pristine AlN(10-10), ordered monolayer of the thiol C2H6S (R-SH → RS* + H*, R = ethyl, H* on a surface anion), coverage 2.59 molecules nm⁻², 2 per surface cell / r²SCAN+rVV10 on rev-vdW-DF2 geometries (remark: this kind of calculation missed its lab check; such changes were mostly too negative) / coating-induced vacuum level shift without band bending: -0.77 eV
pristine (110) surface of rutile SnO2, ordered monolayer of the phosphonic acid C11H25O3P (R-PO(OH)2 → RPO3H* + H*, R = undecyl, H* on a surface anion), coverage 2.33 molecules nm⁻², 1 per surface cell / rev-vdW-DF2 (remark: this kind of calculation missed its lab check; sensitive to the slab's thickness; such changes were mostly too negative; protons moved, so the layer isn't quite the equation's product) / coating-induced vacuum level shift without band bending: -1.21 eV
unmodified platinum (111), ordered monolayer of the sulfonic acid C18H38O3S (R-SO3H → RSO3* + ½ H2, R = octadecyl), coverage 5 molecules nm⁻², 1 per surface cell / rev-vdW-DF2 (remark: this kind of calculation missed its lab check; such changes were mostly too negative; includes a rearrangement of the surface) / ΔΦ: -2.43 eV
unmodified aluminum (111), ordered monolayer of the carboxylic acid C7H6O2 (R-COOH → RCOO* + ½ H2, R = phenyl), coverage 4.15 molecules nm⁻², 2 per surface cell / optB88-vdW on rev-vdW-DF2 geometries (remark: this kind of calculation missed its lab check; such changes were mostly too negative; noisy by about 0.05 eV; a thicker slab binds a little more weakly) / ΔΦ: -1.49 eV